First-principles data

Calculations on tetragonal HgZn₂SeTe₂ (space group #119) with PET-OMAD-S (machine-learned potential) (remark: without LO-TO splitting) yield a highest phonon wavenumber at q = 0 (without LO–TO splitting) of 191 cm^-1.
Calculations on rock-salt ScSb (space group #225) (pressure: 1.5 GPa) with DFT (r2SCAN) yield a density of electronic states g(E) within roughly 0.2 eV on either side of the Fermi level of 0.146 states/eV per atom, a directionally averaged bare plasma frequency of 2.742 eV and a direction-averaged ρλ of 46.83 10⁻¹⁶ Ω m².